compound	theory	result
a-Ti0.33Si0.67/Si interface (sample 3) with C in a cavity of the amorphous film (site 2, no adjacent atoms)	r²SCAN (VASP, relaxed)	segregation energy from the bulk -0.691 eV; shift of the electron barrier -0.0494 eV; volume added by the dopant 1.92 Å³
Ir Σ11(113) grain boundary with H at interstitial sites 1 and 2	PET-MAD (a learned potential)	segregation energy per defect -0.328 eV; boundary energy -0.4 J/m²; excess volume 0.531 Å
Sb migration along the Si⁰-Si¹⁺-O path at the Si(111)/SiO2 interface (model A, entry 40: Si-Si bond length 2.33 Å, Si-O-Si bond angle 140°) under +3.6% strain	PET-MAD (a learned potential)	energy change in the hop 0.167 eV; migration barrier 0.571 eV
O/Ru(0001) at +2.5% strain	PET-MAD (a learned potential)	O adsorption energy at 1/4 ML -3.86 eV; O adsorption energy from 1/4 to 1/2 ML -3.47 eV; O adsorption energy from 1/2 to 1 ML -2.59 eV; upright O vibration at 1/4 ML 497 cm⁻¹
Sn substituting for Si in atomic layer 2 of the interface between amorphous Ti0.50Si0.50 and Si (site 4, coordinated by 1 Ti and 4 Si, sample 15)	r²SCAN (VASP, relaxed)	segregation energy from the bulk -0.217 eV; shift of the electron barrier -0.033 eV; volume added by the dopant 8.93 Å³
Ir Σ17(223) boundary (C in interstitial void no. 1)	PET-MAD (a learned potential)	segregation energy per defect -1.03 eV; boundary energy 0.645 J/m²; excess volume 0.420 Å
Σ19(331) Rh grain boundary with P at interstitial sites 1 and 2	PET-MAD (a learned potential)	segregation energy per defect -1.42 eV; boundary energy -1.68 J/m²; excess volume 1.67 Å
oxygen adsorbed on W(110) after dosing 300 L O2 at 600 K	PET-MAD (a learned potential)	adsorption energy of the last O atoms -4.42 eV; mean O adsorption energy -4.77 eV
P migration along O-Si⁴⁺-O at the Si(110)/SiO2 interface under +2.4% strain (model C, around site 5, Si-O-Si angles 129° and 154°)	HSE06 (VASP, on relaxed structures)	formation energy relative to the atom in crystalline Si 2.95 eV; energy change in the hop -0.502 eV
As_Si in the film at the a-Ti0.50(Si,Ge)0.50/Si0.5Ge0.5 interface (sample 11, site 4, neighbors: 2 Ti, 1 Ge, 2 Si)	PET-MAD (a learned potential, unrelaxed)	segregation energy from the bulk -0.799 eV
Al impurity with 4 germanium and 1 silicon neighbors in a cavity of the amorphous Ti0.50(Si,Ge)0.50 overlayer contacting the Si0.5Ge0.5 substrate (site 2 of sample 11)	r²SCAN (VASP, relaxed)	segregation energy from the bulk -0.205 eV; shift of the electron barrier 0.0186 eV; volume added by the dopant 5.72 Å³
B replacing Ge in layer 1 at an amorphous Ti0.33(Si,Ge)0.67 contact to Si0.5Ge0.5 (sample 2, site 3, nearest neighbours: 1 Ti, 2 Ge, 1 Si)	r²SCAN (our DFT code, unrelaxed)	segregation energy from the bulk 0.512 eV; shift of the electron barrier 0.213 eV
oxygen adsorbed on Co(0001) after dosing 10 L O2 at 300 K	PET-MAD (a learned potential)	adsorption energy of the last O atoms -2.58 eV; mean O adsorption energy -3.50 eV
the insertion of SiF2 into H3Ge-Cl	OrbMol (a learned potential, on PBE0 structures)	binding energy of the complex 18.59 kJ/mol; insertion barrier 51.87 kJ/mol; reaction energy -158.65 kJ/mol
C hopping along O-Sn(for Si⁴⁺)-NH(for O) at a Si(110)/SiO2 interface, model D (around 7: Si-O-Si 127° and 159°)	PET-MAD (a learned potential)	energy change in the hop 2.87 eV; migration barrier 3.02 eV
Σ7 twist (0001) grain boundary in Ru with S in hole 1 and S for its roomy atom and S for its tight atom	PET-MAD (a learned potential)	segregation energy per defect -0.883 eV; boundary energy 0.137 J/m²; excess volume 0.883 Å